CaFe2O4-type NaRu₂O₄ by r2SCAN meta-GGA -> computed band-gap energy 0.0 eV